Calculated properties

At the PBE+U level, monoclinic PdMn₃O₇ (P2₁/m) shows a unit-cell parameter a of 6.250 Å, a b lattice parameter of 3.698 Å, a unit-cell parameter c of 10.61 Å and a β (conventional cell) of 95.10 deg.